DFT results

formula & case & method & remark & result \\
\hline
O(2×2)/Ru(0001) surface with hcp-site O at 1/4 ML coverage & C atom (bonded to 2 H, O and C; one of 3 alike) of intact adsorbed (3-aminopropyl)triethoxysilane, at a coverage of 0.57/nm² & RPBE ΔSCF on r2SCAN+rVV10 geometries & its lab check passed, but had no case like this; the hole is probably overscreened in this small cell & C 1s binding energy (referenced to the Fermi level, calibrated to one measured line) 287.23 eV \\
bare monoclinic ZrO2(-111) & C atom (in C12H29N3Ta; bonded to N and 3 C) of reacted Ta(NtBu)(NEt2)3 (split into C12H29N3Ta (on O and Zr) and C4H10N (on Zr)), coverage 0.56 per nm² & PBEsol ΔSCF on r2SCAN+rVV10 geometries & its lab check passed, but had no case like this; other products may be lower & BE(C 1s) relative to E_vac of the surface prior to adsorption (single-line experimental calibration) 291.22 eV \\